DFT results

| Crystal | Space group | System | Theory | Remark | Result |
|---|---|---|---|---|---|
| RbKPdP2 | Cmcm, orthorhombic | (130) surface plane | r2SCAN+rVV10 | may be polar | surface energy 0.6 J m⁻² |
| Tl3GeTe3 | R-3, rhombohedral | temperature: 600, bands: hse06, carriers: holes, doping: 19 | strained cells' levels (r2SCAN, without spin-orbit coupling) | - | deformation potential E_def of the valence band 1.7 eV |
| Li2CaSi | Fm-3m | - | DFT (r2SCAN) | - | E_form -0.4 eV atom⁻¹ |
| zinc fluosilicate | R-3, rhombohedral | - | DFT (r2SCAN) | - | calculated energy gap 6.9 eV |
| YZr5N4 | C2/m, monoclinic | (201) surface plane | DFT (r2SCAN) | - | vacuum work function 3.8 eV |
| AgMg2InS4 | Cm | - | DFT (r2SCAN) | - | mass per unit volume 3.52 g/cm^3; energy above the lowest-energy combination of other phases 37 meV/atom; atomisation energy per atom 3.65 eV atom⁻¹ |
| Dy2AlVO6 | P21/c, monoclinic | - | r2SCAN+U | - | E_form -3.5 eV atom⁻¹ |
| Sc2VC2 | P-3m1, trigonal | (01-14) surface plane | DFT (r2SCAN) | - | surface energy 2.2 J m⁻² |